DFT results

## wurtzite GaN [P63mc], Li on Ga's site next to a vacancy of N, charge 0, spin 1/2, about Cs symmetry, nucleus: Ga with 4 N at 1.93 to 1.98 Å, 3.09 Å from the atom with the most spin, mean of 2 alike
DD-PBE0 on HSE06 geometries results
remark: this charge is never the stable one; rough, as it's sensitive to the k-mesh; the isotropic part lacks core polarization
A_iso(⁶⁹Ga): 29.8 MHz
anisotropic part (A∥ − a_iso)/2 of the ⁶⁹Ga hyperfine interaction: 2.22 MHz